Computed values

Formula, Symmetry, Case, Method, Result
InGeF3, P2_1/m, -, r2SCAN+rVV10, calculated band gap E_g 2.93 eV
SrCu2SbAs, P4/nmm, -, r2SCAN meta-GGA, interband part of Im ε(ω) at a photon energy of 0.5 eV 48; interband part of Im ε(ω) at a photon energy of 0.75 eV 39; interband part of Im ε(ω) at a photon energy of 1 eV 15; interband part of Im ε(ω) at a photon energy of 1.25 eV 6.5; interband part of Im ε(ω) at a photon energy of 1.5 eV 5.6; interband part of Im ε(ω) at a photon energy of 2 eV 3.9
Se2S, C2, -, r2SCAN+rVV10, modulus of elasticity in shear 10.1 GPa; elastic modulus 25.9 GPa; Poisson's ratio (μ) 0.28; mass per unit volume 4.04 g/cm³; bulk modulus 13.4 GPa; universal anisotropic index 9.0
Zn2(BO3)(OH), P2_1, -, r2SCAN meta-GGA, effective hole mass parallel to b 1.3 m_0; m*_h (∥ [101]) 2.2 m_0
Y2W2C3, C2/m, -, r2SCAN meta-GGA, zz component of the Y electric-field-gradient tensor in its principal axis system -3.12 ×10²¹ V/m²; η of the EFG at Y 0.05; zz component of the W electric-field-gradient tensor in its principal axis system -43.9 ×10²¹ V/m²; η of the EFG at W 0.30
Y6TaO12, R-3, -, r2SCAN meta-GGA, average partial charge on yttrium by Bader partitioning 2.24 e; average partial charge on tantalum by Bader partitioning 3.03 e; average partial charge on oxygen by Bader partitioning -1.37 e
Li2Mg3Ir2Al, P-4m2, -, r2SCAN meta-GGA, electronic density of states at the Fermi level N(E_F) 0.29 per eV per atom
Rb2Fe2US4, C2/m, -, r2SCAN meta-GGA, net magnetization 0.44 μ_B/atom
Ca3ScGa4, P4/mmm, -, r2SCAN meta-GGA, product of resistivity and electron mean free path along the least favourable axis 21.2 ×10⁻¹⁶ Ω m²
SrY2In3, P4/mmm, -, r2SCAN meta-GGA, orbital-resolved DOS at E_F for Sr 4d (eV⁻¹ per Sr atom) 0.51; orbital-resolved DOS at E_F for Y 4d (eV⁻¹ per Y atom) 0.87; orbital-resolved DOS at E_F for In 5s (eV⁻¹ per In atom) 0.060; orbital-resolved DOS at E_F for In 5p (eV⁻¹ per In atom) 0.33
LaAu4Sb, F-43m, -, r2SCAN meta-GGA, ω_p 1.38 eV; rms electron group velocity at E_F 3.16 ×10⁵ m/s; electrical resistivity times electron MFP 84.1 ×10⁻¹⁶ Ω m²
Sc2ZrSb3, I4/mmm, -, r2SCAN+rVV10, Sc–Sb nearest-neighbor distance 2.92 Å; Zr–Sb nearest-neighbor distance 2.92 Å
Cu3SbS4, P-43m, -, r2SCAN meta-GGA, ω_p 1.87 eV; rms electron group velocity at E_F 3.42 ×10⁵ m/s; electrical resistivity times electron MFP 52.3 ×10⁻¹⁶ Ω m²
Sc8Ru2Zn, Imm2, -, r2SCAN meta-GGA, E_form -0.34 eV per atom
AgAsS2O8, R-3, -, r2SCAN meta-GGA, energy spacing of the two uppermost valence bands 0.32 eV
La4SnAs2Te, P2/m, -, r2SCAN+rVV10, real permittivity ε′ at 633 nm 7.4; imaginary permittivity ε″ at 633 nm 7.8
BaPd2PtGa4, R-3m, -, r2SCAN meta-GGA, wavelength of the reflectance dip 420 nm; R at the reflectance dip 33 %
Fr2Mg2Te3, C2/m, -, r2SCAN+rVV10 shifted to the HSE06 gap, calculated excess of the optical onset over the energy gap 0.73 eV; photon energy at which the direct absorption coefficient reaches 10 μm⁻¹ 3.60 eV; α at 589 nm (direct transitions only) 0.00 per μm; theoretical maximum power conversion efficiency of a 0.5 μm thick solar cell from direct absorption 7.0 %
(NO2)BiF6, Cmmm, -, HSE06 hybrid DFT, calculated band gap E_g 5.07 eV
ZnAu2F8, P4/mcc, -, r2SCAN meta-GGA, "conduction-band density-of-states effective mass 1.5 m_0; N_c at 300 K 4.6e+19 per cm³; energy separation between the two lowest conduction bands 0.41 eV; hole eff. mass 2.6 m_0; m*_DOS,h 4.3 m_0; valence band effective density of states N_v at 300 K 2.2e+20 per cm³"
IrCuAg, P4/nmm, -, r2SCAN meta-GGA, zz component of the Cu electric-field-gradient tensor in its principal axis system 0.62 ×10²¹ V/m²; η of the EFG at Cu 0.00; magnitude of the Cu quadrupole coupling constant 3.32 MHz; highest nuclear quadrupole resonance frequency of copper 1.66 MHz; zz component of the Ag electric-field-gradient tensor in its principal axis system 1.47 ×10²¹ V/m²; η of the EFG at Ag 0.00
K3Pm3ZrS8, R-3m, -, r2SCAN+rVV10, effective mass of conduction electrons within the a–b plane 0.53 m_0; c-axis electron effective mass 1.8 m_0
LaPd2Bi, P63/mmc, -, r2SCAN meta-GGA, average Bader volume of La 21.6 Å^3; average Bader volume of Pd 21.4 Å^3; average Bader volume of Bi 27.6 Å^3
Ba2Ag3SnBi4, P-4m2, 119Sn Mössbauer spectrum, r2SCAN+rVV10, isomer shift at Sn nuclei (CaSnO3 or SnO2 standard) 2.65 mm/s; quadrupole splitting ΔE_Q of Sn 1.44 mm/s; zz component of the Sn electric-field-gradient tensor in its principal axis system -17.3 ×10²¹ V/m²; η of the EFG at Sn 0.00